Calculated properties

We ran TASK on a Si vacancy with added H near the interface of SiO₂ on the polar faces of 4H-SiC (0.7 Å into the 4H-SiC from interface 1, the Si face, (0001), of 4H-SiC against SiO2) (remark: one site in one model; a metastable level in HSE06; the passivant doesn't stay bonded at the defect; the defect moves or rebonds away from this site; includes a wider rearrangement of the stack; its depth differs with its charge; the same calculation in HSE06 missed its lab check) and found that its (+3/+2) charge transition level above the VBM of 4H-SiC is 0.87 eV.